DFT results

With PET-OMAD-S (machine-learned potential), we obtain for Ba₂IrH₅ (barium iridium hydride) in #107 a V/N of 15.8 Å3/atom.

With PET-MAD-S 1.6 (machine-learned potential), we obtain for Ga₂AlN₃ (gallium aluminum nitride) in #156 a V/N of 11.1 Å3/atom.

With DFT (LDA), we obtain for CuSb (copper antimonide) in #225 a V/N of 18.6 Å3/atom.

Calculations on B2AsN in P-4m2 (at 8 GPa) with PET-OMat-S (machine-learned potential) yield a V/N of 9.4 Å3/atom.